First-principles data

TaNi [P4/nmm, #129], in the TaPd lattice | DFT-LDA | density of states within about 0.2 eV of the Fermi level 0.600 states/eV per atom | mean Fermi velocity 4.046 10⁵ m/s
Hf₂CrAuC [P4/mmm, #123], at p = 4 GPa | BLYP | density of states within about 0.2 eV of the Fermi level 0.680 states/eV per atom
BaCaLa2Rh [P4/mmm] | GGA-PBEsol | density of states within about 0.2 eV of the Fermi level 1.146 states/eV per atom | shear modulus (Hill average) 15.92 GPa | Young's modulus (Hill average) 41.07 GPa | elastic constant C11 66.68 GPa | elastic constant C12 23.37 GPa | elastic constant C13 16.00 GPa
BaCo2SbAs [I4mm] | GGA-PBEsol | density of states within about 0.2 eV of the Fermi level 0.914 states/eV per atom | shear modulus (Hill average) 37.36 GPa | Young's modulus (Hill average) 95.94 GPa | elastic constant C11 126.2 GPa | elastic constant C12 39.14 GPa | elastic constant C13 62.16 GPa
In3AlAs2Bi2 [P3m1], on the lattice of In3AlAs2Sb2 | TPSS | density of states within about 0.2 eV of the Fermi level 0.117 states/eV per atom
Ca₂Co₃Au [R3̄m, #166], biaxially strained by -1% in the (101̄0) plane | DFT-LDA | density of states within about 0.2 eV of the Fermi level 0.892 states/eV per atom | spin polarisation near the Fermi level -57.68 % | largest spin moment on one atom 1.334 μB
1T-TaSe₂ | HSE06+D3(BJ) | density of states within about 0.2 eV of the Fermi level 0.373 states/eV per atom | mean Fermi velocity 7.129 10⁵ m/s
NiCu₂Al₃ [Cmmm, #65] | GGA-PBEsol | density of states within about 0.2 eV of the Fermi level 0.205 states/eV per atom | resistivity times mean free path, ρλ (mean over directions) 12.17 10⁻¹⁶ Ω m²
Hf₂InB₂ [Cmmm, #65] | GGA-PBEsol | density of states within about 0.2 eV of the Fermi level 0.308 states/eV per atom | shear modulus (Hill average) 84.92 GPa | Young's modulus (Hill average) 207.6 GPa | Drude plasma energy (mean over directions) 4.356 eV | resistivity times mean free path, ρλ (mean over directions) 16.01 10⁻¹⁶ Ω m² | Poisson's ratio (Hill average) 0.223
W₂Ta [Cmmm, #65] | WC | density of states within about 0.2 eV of the Fermi level 0.431 states/eV per atom
CuInGe₂O₆ [R3, #146] | DFT-LDA | density of states within about 0.2 eV of the Fermi level 0.666 states/eV per atom
Mo₄N₃ [I4/mmm, #139] | r2SCAN+SOC | density of states within about 0.2 eV of the Fermi level 0.904 states/eV per atom
Ti₂PtPdCu₂Al₂ [P4̄m2, #115] | DFT-LDA | density of states within about 0.2 eV of the Fermi level 0.472 states/eV per atom
RbCO₃ [R3̄c, #167], ε_biax = -3.6% in the (112̄0) plane, all other strains zero | OFR2 (remark: doubtful: the average over energy may be far from the value at the Fermi level itself, and can even change the other way) | density of states within about 0.2 eV of the Fermi level 1.092 states/eV per atom
ZrAlC2 [P4/mmm] | HSE | density of states within about 0.2 eV of the Fermi level 0.447 states/eV per atom | mean Fermi velocity 6.309 10⁵ m/s
Ba₂Zn₃ [R3̄m, #166] | GGA-PBEsol | density of states within about 0.2 eV of the Fermi level 1.085 states/eV per atom | shear modulus (Hill average) 5.75 GPa | Young's modulus (Hill average) 16.01 GPa | elastic constant C11 37.47 GPa | elastic constant C12 19.63 GPa | elastic constant C13 22.51 GPa